## amorphous SiOCN with 11 at.% H (Si<sub>40</sub>O<sub>40</sub>N<sub>18</sub>C<sub>10</sub>H<sub>14</sub> model), reaction Si-N + NH3 → Si-NH2 + H-N of one molecule with one Si-N bond, at one 1.77 Å bond picked as typical, with the attacked Si bonded to 1 O and 3 N, and the leaving N to 3 Si at angles of 119° and 122° to the bond
PBE0-D3(BJ) on r²SCAN+rVV10 geometries results
remark: not checked against measurements; the glass is a bond-switching model
initial-state energy (molecule next to the bond) referenced to the free gas and the bare glass: -0.53 eV

## romarchite (tin monoxide), interstitial Pd (Pd<sub>i</sub>), with the pure elements as reservoirs
HSE06 hybrid DFT results
remark: an unsure finite-size correction; a lower state may be missing; a hybrid suits this metal reservoir poorly; not checked against measurements
defect formation energy at mid-gap: 1.10 eV
stable charge state q at midgap E<sub>F</sub>: 0.00 e
E<sub>f</sub>(q = 0, E<sub>F</sub> = E<sub>VBM</sub>): 1.10 eV

## t-ZrO<sub>2</sub> (space group P42/nmc) co-doped with 12.5% Al and 6.25% Si on cation sites plus 3.12% compensating V_O per O site, stress-free, one quasi-random Zr26Al4Si2O62 cell
r2SCAN meta-GGA results
remark: not checked against measurements
orientationally averaged ε<sub>∞</sub>: 4.71

## amorphous Si<sub>3</sub>N<sub>4</sub> with surface densities of 4.3 NH<sub>2</sub> and 4.3 NH per nm², Mo(CO)6 adsorbed on a full inhibitor layer of acetylacetone (enol) (bound by Hacac + NH2* → C5H7O2* + NH3; 3.4 per nm²), 1.16 nm² cell, gas at 10 Pa
transition-state theory on rev-vdW-DF2//r²SCAN+rVV10 results
remark: not checked against measurements; one patch of a glass that a learned potential made; the slab has a lower form; with estimated vibrations
lg θ<sub>eq</sub> for molecular adsorption at 250 °C, with no reactions considered: -9.3

## SiH3SiH2SiH2 adsorbed on Mo/Si-terminated tetragonal MoSi2(110)
rev-vdW-DF2 results
remark: a bond is so stretched that an adsorbate may be little more than its pieces
shortest bond from adsorbate Si to surface Si: 2.41 Å
d(Si_ads–Mo_surf), shortest: 2.51 Å
d(H_ads–Mo_surf), shortest: 1.77 Å
longest Si-H bond length in the adsorbate: 1.76 Å
r<sub>max</sub>(Si–Si), adsorbate-internal bonds: 2.68 Å

## TiN(001)/m-HfO<sub>2</sub>(010)/TiN(001) stack with 3.7 extra O atoms per nm², O atom (bonded to 1 Ti at 1.92 Å and 3 Hf at 2.19 to 2.43 Å; bonded to the added Ti; 4.2 Å into the monoclinic HfO2(010) from the electrode's outer plane) at Ti on Hf's site (3.2 Å into the monoclinic HfO2(010) from the electrode's outer plane) in a stack
r²SCAN ΔSCF results
remark: atoms' shifts narrowly missed their lab check; one small model of the interface
O 1s CLS vs. the same atom with the defect absent: 0.06 eV

## intermediate of the gas-phase oxidative addition Ru(dmbd)(CO)2 + CH4 → RuH(dmbd)(CH3)(CO)2, singlet, with both the old and the new bonds; dmbd: 2,3-dimethylbutadiene
ωB97X-D3(BJ) results
entropy change from the isolated reactants at 298 K and 1 bar: -129.2 J/(mol K)
sum of Hirshfeld charges on the atoms of the first reactant: -0.05 e

## P42/nmc tetragonal Hf<sub>0.5</sub>Zr<sub>0.5</sub>O<sub>2</sub> containing 12.5% tin on the metal sites, stress-free, one quasi-random Hf14Zr14Sn4O64 cell
r²SCAN+rVV10 results
remark: not checked against measurements
polycrystalline bulk modulus in the Hill approximation: 176 GPa
modulus of rigidity (Hill average): 58 GPa

## SiBrI<sub>3</sub>_ads → SiI<sub>3</sub>_ads + Br_ads on silicon-terminated TaSi<sub>2</sub>(10-12)
harmonic transition-state theory on r²SCAN+rVV10//rev-vdW-DF2 results
remark: the same calculation in rev-vdW-DF2 missed its lab check on barriers; further bonds break past the saddle
log10 k<sub>fwd</sub> (s⁻¹) at 200 °C: 10.6
log10 k<sub>fwd</sub> (s⁻¹) at 300 °C: 11.0
log10 k<sub>fwd</sub> (s⁻¹) at 400 °C: 11.2
base-10 logarithm of the per-site reverse rate constant in s⁻¹ at 300 °C and unit coverages: -2.8
log10 of the reaction probability per gas-surface collision at 300 °C: -0.7

## gas-phase reaction Sn(OMe)4 → Sn(OMe)3 + OMe
a collision-limit estimate on ωB97M(2)//PBE0-D3(BJ) results
remark: not checked against measurements
log10 of an upper bound on the high-pressure rate constant in s⁻¹ at 200 °C: -15.0
log10 of an upper bound on the high-pressure rate constant in s⁻¹ at 300 °C: -9.0
log10 of an upper bound on the high-pressure rate constant in s⁻¹ at 400 °C: -4.8

## hexagonal lanthanum oxide, Zr dopant on a La site (Zr<sub>La</sub>), net spin 0 μB at charge +1 and 1 μB at charge 0, in a metastable form at charge +1
HSE06 hybrid DFT results
trap level E<sub>t</sub> − E<sub>v</sub> (1+/0): 4.74 eV
trap depth E<sub>c</sub> − E<sub>t</sub> (1+/0): 0.50 eV

## germanium, Sn–vacancy defect pair (Sn<sub>Ge</sub>–V<sub>Ge</sub>), net spin 1 μB at charge -1 and 0 μB at charge -2
HSE06 hybrid DFT results
remark: it has rearranged away from the named sites; depends on the cell's size; such energies were too low in their lab check
vertical emission energy for radiative electron capture at charge state -1: 0.43 eV
Franck-Condon photoionization energy for electron release from charge -2: 0.47 eV
E<sub>em</sub>^vert (h⁺ capture, initial q = -2): 0.32 eV
vertical excitation energy from the VBM to the defect level, initial charge state -1: 0.36 eV

## gas-phase reaction Ta(SiMe3)F4 → TaF4 + SiMe3
PBE0-D3(BJ) results
remark: not checked against measurements
bond strength as the dissociation enthalpy at T = 298 K: 234.1 kJ/mol
molar reaction entropy Δ_rS_m at 298 K and 1 bar: 168 J/(mol K)

## (2×1) phase of Cl-covered Si(001), reaction GeH4(g) + Cl* → GeH3* + HCl(g) (exchange with a surface group; the two bonds swap partners) at a surface Ge atom next to Ge, 2.36 nm² cell
ωB97M-V//r²SCAN+rVV10 results
remark: not checked against measurements
adsorption energy of the reactant before it reacts (negative values mean binding): -0.16 eV
energy of the separated products relative to the separated reactants: 0.00 eV
pre-desorption reaction energy, from separated reactants to adsorbed products: 0.09 eV

## amorphous SiO2 with 4.1 OH per nm², reaction [CH2O3S]H* + RuO4 → [CH2O3S]ORuO2(OH)* at a full inhibitor layer of methanesulfonic acid (bound by MeSO3H + OH* → CH3SO3* + H2O; 3.4 per nm²), 1.45 nm² cell
optB88-vdW//r²SCAN+rVV10 results
remark: not checked against measurements; one patch of a glass that a learned potential made; the slab has a lower form
energy of the adsorbed products relative to the separated reactants: -1.01 eV

## wz-GaN:Ca,Hf with 12.5% Ca and 12.5% Hf as percentages of all cation sites, stress-free, one quasi-random Ga36Ca6Hf6N48 cell
r2SCAN meta-GGA results
remark: the same calculation in r2SCAN+rVV10 missed its lab check
high-frequency relative permittivity ε<sub>∞</sub> perpendicular to c: 5.70
electronic dielectric constant along [0001]: 5.87